Calculated properties

compound	space group	method	result
CaPdAg4	F-43m	r2SCAN meta-GGA	unscreened intraband plasma energy 5.35 eV; lowest-energy plasmon 6.56 eV; interband threshold energy Eib 0.43 eV; localised surface plasmon Q factor (−ε1/ε2) for 633 nm light 0.95; solar absorptance of an opaque sample 30 %; visible light transmittance of a 10 nm film 41 %
La8Ge3SbTe4	R-3m	r2SCAN+rVV10	unscreened intraband plasma energy 2.35 eV; lowest-energy plasmon 0.60 eV; transparency bandwidth above the plasmon resonance 0.06 eV; solar absorptance of an opaque sample 65 %; visible light transmittance of a 10 nm film 45 %; energy width ΔE of the hyperbolic window 0.00 eV
LaPtSn2	Immm	r2SCAN meta-GGA	unscreened intraband plasma energy 3.39 eV; lowest unscreened intraband plasma energy over electric-field directions 2.45 eV; lowest-energy plasmon 13.37 eV; solar absorptance of an opaque sample 48 %; visible light transmittance of a 10 nm film 24 %; energy width ΔE of the hyperbolic window 0.00 eV
Mn2Co4Zn2C	I4/mmm	r2SCAN meta-GGA	unscreened intraband plasma energy 3.54 eV; lowest unscreened intraband plasma energy over electric-field directions 3.15 eV; lowest-energy plasmon 15.57 eV; solar absorptance of an opaque sample 43 %; visible light transmittance of a 10 nm film 21 %; energy width ΔE of the hyperbolic window 0.00 eV
YNiRuSi2	I-4m2	r2SCAN meta-GGA	unscreened intraband plasma energy 4.17 eV; lowest unscreened intraband plasma energy over electric-field directions 3.68 eV; lowest-energy plasmon 17.06 eV; localised surface plasmon Q factor (−ε1/ε2) for 633 nm light 0.33; solar absorptance of an opaque sample 43 %; visible light transmittance of a 10 nm film 34 %
ScTi2Al5	I4/mmm	r2SCAN meta-GGA	unscreened intraband plasma energy 3.61 eV; lowest unscreened intraband plasma energy over electric-field directions 3.05 eV; lowest-energy plasmon 16.27 eV; localised surface plasmon Q factor (−ε1/ε2) for 633 nm light 0.09; solar absorptance of an opaque sample 41 %; visible light transmittance of a 10 nm film 21 %
Y2AgAu	P4/mmm	r2SCAN meta-GGA	unscreened intraband plasma energy 5.08 eV; lowest unscreened intraband plasma energy over electric-field directions 4.89 eV; lowest-energy plasmon 11.66 eV; localised surface plasmon Q factor (−ε1/ε2) for 633 nm light 0.74; solar absorptance of an opaque sample 38 %; visible light transmittance of a 10 nm film 56 %
Y4ZnSe2S	P2/m	r2SCAN meta-GGA	unscreened intraband plasma energy 2.72 eV; lowest unscreened intraband plasma energy over electric-field directions 2.45 eV; lowest-energy plasmon 14.89 eV; localised surface plasmon Q factor (−ε1/ε2) for 633 nm light 0.14; solar absorptance of an opaque sample 53 %; visible light transmittance of a 10 nm film 48 %
Mg2ZnGa8	P4/mmm	r2SCAN meta-GGA	unscreened intraband plasma energy 8.33 eV; lowest unscreened intraband plasma energy over electric-field directions 7.91 eV; lowest-energy plasmon 13.59 eV; localised surface plasmon Q factor (−ε1/ε2) for 633 nm light 1.5; solar absorptance of an opaque sample 14 %; visible light transmittance of a 10 nm film 10 %
La2In3	Fdd2	r2SCAN meta-GGA	unscreened intraband plasma energy 2.06 eV; lowest unscreened intraband plasma energy over electric-field directions 1.54 eV; lowest-energy plasmon 11.57 eV; localised surface plasmon Q factor (−ε1/ε2) for 633 nm light 0.10; solar absorptance of an opaque sample 44 %; visible light transmittance of a 10 nm film 25 %
Ta2PdSe4S2	C2/m	r2SCAN+rVV10	unscreened intraband plasma energy 1.92 eV; lowest unscreened intraband plasma energy over electric-field directions 0.38 eV; lowest-energy plasmon 20.78 eV; solar absorptance of an opaque sample 63 %; visible light transmittance of a 10 nm film 41 %; energy width ΔE of the hyperbolic window 0.00 eV
ScZrNi2Sn2	R3m	r2SCAN meta-GGA	unscreened intraband plasma energy 2.57 eV; lowest unscreened intraband plasma energy over electric-field directions 2.19 eV; lowest-energy plasmon 14.95 eV; solar absorptance of an opaque sample 56 %; visible light transmittance of a 10 nm film 30 %; energy width ΔE of the hyperbolic window 0.00 eV
Y3Mg3IrPd2	P-62m	r2SCAN meta-GGA	unscreened intraband plasma energy 3.11 eV; lowest unscreened intraband plasma energy over electric-field directions 2.63 eV; lowest-energy plasmon 11.46 eV; localised surface plasmon Q factor (−ε1/ε2) for 633 nm light 0.62; solar absorptance of an opaque sample 39 %; visible light transmittance of a 10 nm film 38 %
LaAu3Si2	C2/m	r2SCAN meta-GGA	unscreened intraband plasma energy 3.62 eV; lowest unscreened intraband plasma energy over electric-field directions 2.65 eV; lowest-energy plasmon 13.69 eV; solar absorptance of an opaque sample 43 %; visible light transmittance of a 10 nm film 25 %; energy width ΔE of the hyperbolic window 0.00 eV
V2GaC MAX phase	-	r2SCAN meta-GGA	unscreened intraband plasma energy 3.98 eV; lowest unscreened intraband plasma energy over electric-field directions 2.77 eV; lowest-energy plasmon 14.52 eV; solar absorptance of an opaque sample 48 %; visible light transmittance of a 10 nm film 20 %; energy width ΔE of the hyperbolic window 0.00 eV
Y2PdZn3	Pmm2	r2SCAN meta-GGA	unscreened intraband plasma energy 4.61 eV; lowest unscreened intraband plasma energy over electric-field directions 4.23 eV; lowest-energy plasmon 12.59 eV; localised surface plasmon Q factor (−ε1/ε2) for 633 nm light 1.1; solar absorptance of an opaque sample 30 %; visible light transmittance of a 10 nm film 42 %